Hf3Al3C5 (space group P63/mmc), at 6 GPa by PBE → volume 12 Å^3/atom